Calculated properties

According to DFT-r2SCAN, AlIn₂N₃ (P3m1) (under uniaxial strain of -0.5% in the [0001] direction) has a strain energy of 0.340 meV/atom and a uniaxial tensile stress (negative in compression) of -1.416 GPa. According to rVV10, S₂V₃ (I4/mmm) (at 6 GPa) (remark: without LO-TO splitting) has a top zone-centre optical mode of 404 cm-1. At the DFT-r2SCAN level, BaMgRb₂Sb₂ (P4̄m2) shows an orientationally averaged effective hole mass (harmonic average) of 2.387 m_0. At the DFT-PBEsol level, BaGa₄Pt₃ (P4/mmm) shows a DOS near EF (about ±0.2 eV) of 0.469 states/eV per atom, a Hill shear modulus of 23.75 GPa, a Young's modulus (Voigt–Reuss–Hill average) of 66.14 GPa, an elastic stiffness constant C11 of 145.7 GPa, an elastic stiffness constant C12 of 67.84 GPa and an elastic stiffness constant C13 of 89.70 GPa. According to DFT-HSE06, Al₂Ga₂InP₅ (I4̄m2) (in the InGa₂Al₂As₅ lattice) (remark: without LO-TO splitting) has a top zone-centre optical mode of 410 cm-1. At the r2SCAN+rVV10 level, AlHfIr₂Y (I4̄m2) shows a calculated bandgap energy of 0.0 eV. At the PET-OMat-S+D3(BJ) (machine-learned potential) level, MgSe₆TeZn₆ (R3m) shows a lowest q = 0 optical phonon frequency ν_opt (minus sign if imaginary) of 23.10 cm-1, a Tr(κL)/3 at room temperature of 6.680 W/mK, a κL (⊥ c, 300 K) of 7.326 W/mK, a c-axis lattice thermal conductivity at room temperature of 5.387 W/mK and a κl,avg (300 K, no isotope scattering) of 6.923 W/mK. At the DFT-PBEsol level, AuCuHfIn (F4̄3m) (in the HfPdCuIn lattice) shows an electrical resistivity at 300 K of 19 uOhm cm. At the DFT-PBEsol level, Cs₂PdTe₂ (Immm) (remark: without LO-TO splitting) shows a top zone-centre optical mode of 200 cm-1. At the DFT-r2SCAN level, As₂PSc₆Se₃ (C2/m) shows a DOS near EF (about ±0.4 eV) of 0.404 states/eV per atom. According to DFT-PBEsol, As₂Ba₃H₃SbZn₃ (R3) (remark: doubtful) has a static k value of 18. At the DFT-PBEsol level, B₂RhRu₂Sc (Cmmm) shows a DOS near EF (about ±0.2 eV) of 0.567 states/eV per atom, a Hill shear modulus of 117.5 GPa, a Young's modulus (Voigt–Reuss–Hill average) of 304.2 GPa, a direction-averaged Drude plasma frequency of 4.255 eV, a bulk resistivity × MFP, directional mean of 11.74 10⁻¹⁶ Ω m² and a Poisson's ratio νH in the Hill approximation of 0.295. According to DFT-r2SCAN, AgAuO₄Sr₂ (C2/m) ((100) biaxial strain, ε = -0.5%) has a volume per atom of 16 Å³/atom. According to HSE03, C₂GaSc₄ZnZr₂ (I4/mmm) has a calculated bandgap energy of 0.0 eV. At the optB88-vdW level, RhSn2 (I4/mcm) shows a formation enthalpy of -0.2 eV per atom. At the PBEsol on HSE06 bands with spin–orbit coupling level, AlN₂Y (P3m1) (under uniaxial strain of +1.5% in the [11̄00] direction) shows an orientation-averaged electron mobility at room temperature of 371.8 cm² V⁻¹ s⁻¹, an electron mobility parallel to the applied stress at room temperature of 410.7 cm² V⁻¹ s⁻¹ and a μn (⊥ stress, avg., 300 K) of 352.4 cm² V⁻¹ s⁻¹. According to DFT-HSE06, AgAlAu₂ (P6₃/mmc) has a DOS near EF (about ±0.2 eV) of 0.282 states/eV per atom, a Hill shear modulus of 36.62 GPa, a Young's modulus (Voigt–Reuss–Hill average) of 99.21 GPa, an elastic stiffness constant C11 of 162.8 GPa, an elastic stiffness constant C12 of 100.3 GPa and an elastic stiffness constant C13 of 73.20 GPa. At the PET-MAD-S 1.6 (machine-learned potential) level, AsFGaLa (P4/nmm) shows a lowest q = 0 optical phonon frequency ν_opt (minus sign if imaginary) of -84.71 cm-1. At the r2SCAN+D3(BJ) level, Br₂ClRh (C2/m) shows a formation enthalpy of -0.8 eV per atom. At the DFT-PBEsol level, Br₃Cl₃Cs₂Li₄ (I222) shows a bulk modulus B of 20 GPa. According to r2SCAN+rVV10, Ca3Al4Ga2 (P-62m) (remark: doubtful) has a DOS near EF (about ±0.2 eV) of 0.327 states/eV per atom. At the DFT-PBEsol level, Co₄NiPdY₆ (I4/mmm) shows a volume per atom of 19 Å³/atom. According to DFT-PBEsol, AgCd₃La₂ (P6̄m2) has a DOS near EF (about ±0.2 eV) of 0.718 states/eV per atom, a Hill shear modulus of 27.98 GPa, a Young's modulus (Voigt–Reuss–Hill average) of 72.15 GPa, a direction-averaged Drude plasma frequency of 3.511 eV, a bare in-plane plasma frequency ωp,ab of 3.086 eV and an unscreened plasma frequency along c of 4.236 eV. At the DFT-PBEsol level, C₂InSiTi₄ (P6̄m2) shows a DOS near EF (about ±0.2 eV) of 0.396 states/eV per atom, a Hill shear modulus of 115.0 GPa, a Young's modulus (Voigt–Reuss–Hill average) of 276.9 GPa, an elastic stiffness constant C11 of 309.6 GPa, an elastic stiffness constant C12 of 77.83 GPa and an elastic stiffness constant C13 of 82.49 GPa. At the DFT-HSE06 level, AlBCu₂Se₄ (I4̄) shows a calculated bandgap energy of 2.7 eV. At the DFT-r2SCAN level, Cu₃TaTi₂ (Pmmm) shows a DOS near EF (about ±0.2 eV) of 1.041 states/eV per atom and a bulk resistivity × MFP, directional mean of 6.335 10⁻¹⁶ Ω m². According to DFT-r2SCAN, wurtzite Si₀.₅Ge₀.₅ (P6₃mc) (under +2.4% shear between [112̄0] and [0001]) has a lowest q = 0 optical phonon frequency ν_opt (minus sign if imaginary) of 77.29 cm-1. According to DFT-HSE06, HfV4W (F-43m) has a DOS near EF (about ±0.2 eV) of 1.200 states/eV per atom, an elastic stiffness constant C11 of 142.5 GPa, an elastic stiffness constant C12 of 243.6 GPa and an elastic stiffness constant C44 of 28.79 GPa. According to DFT-r2SCAN, Br₆NiPt (R3̄) (remark: not the ground state) has a formation enthalpy of -0.5 eV per atom. According to HSE12s, Mg4IrPdIn2 (P-6m2) has a calculated bandgap energy of 0.0 eV. At the revTPSS level, Pt₃W (Pm3̄m) shows a DOS near EF (about ±0.2 eV) of 1.640 states/eV per atom and a mean Fermi velocity ⟨vF⟩ of 2.801 10⁵ m/s. At the GW (G₀W₀@HSE06) level, La2SSeH2 (P-3m1) shows a calculated bandgap energy of 3.5 eV.